Compound, Symmetry, Case, Method, Remark, Result
BaGeAs, -, "(11-20) film, about 9 Å thick", DFT-PBEsol, -, lattice constant a 4.654 Å; lattice constant b 7.937 Å; mean distance to the nearest neighbour 2.784 Å; height between the outermost atoms 6.764 Å
monoclinic NiCo2Se4(001) surface, -, 5.3 Å film, DFT-PBEsol, -, surface energy 0.92 J/m²
ZrSi2C3, Pmm2, "Zr_i^{×}, 24-atom cell", hybrid DFT (HSE06), -, calculated widest gap near the Fermi level 0.249 eV; calculated gap between filled and empty levels 0.249 eV
chalcopyrite magnesium germanium arsenide, -, -, DFT (LDA), -, calculated widest gap near the Fermi level 0.613 eV; calculated gap between filled and empty levels 0.613 eV
Nb2MoGa2, P4/mbm, "Nb_Ga^{×}, 30-atom cell, from the pure elements", DFT-PBEsol, -, defect formation energy 3.34 eV
Cs2GeSeTe, P21/m, -, hybrid DFT (HSE06), -, calculated smallest direct gap 1.726 eV
Fe2Al(0001) surface, P-3m1, 5.1 Å film, DFT (r2SCAN), -, density of states within about 0.2 eV of the Fermi level 0.334 states/eV per atom; spin polarisation near the Fermi level -21.25 %; largest spin moment on one atom 2.728 μB; orbital moment of the most magnetic element 0.045 μB
Sc3SiS2, C2/m, "Ti substituting for Sc (site 1 of 2), 1 in 15", DFT (LDA), -, density of states within about 0.4 eV of the Fermi level 0.387 states/eV per atom
YAu2Al2, I4/mmm, "Va_Y^{×}, 25-atom cell, from the pure elements", SCAN+rVV10, doubtful: it includes the strain energy of another functional's geometry, defect formation energy 4.55 eV
B2 VRu(110) surface, Pm-3m, 16.8 Å film, r2SCAN+SOC, -, work function 4.65 eV
Ag5In3, P3m1, -, TASK, -, density of states within about 0.4 eV of the Fermi level 0.295 states/eV per atom
Ru2RhPt, P4mm, -, BEEF-vdW, -, volume 14.5 Å³ per atom
WMoCr, -, "(100) film, about 9 Å thick (on the ordered crystal's own axes)", hybrid DFT (HSE06), -, density of states within about 0.2 eV of the Fermi level 0.559 states/eV per atom
tetragonal BaO2, I4/mmm, "Zr substituting for Ba, 1 in 16", DFT (r2SCAN), "doubtful: the cells may differ in a second way, such as a distortion that only some of them made, so their differences needn't come from the stated change", mean distance from the doped site to its 10 nearest neighbours 2.473 Å
Pd12CuSn3, P4/mmm, "neutral Cu-on-Pd antisite (site 2 of 5), 32-atom cell, from the pure elements", hybrid DFT (HSE06), doubtful: it includes the strain energy of another functional's geometry, defect formation energy 0.32 eV
V3Ni2(110) surface, I4/mmm, 5.3 Å film, MACE-MPA-0 (machine-learned potential), -, surface energy 2.57 J/m²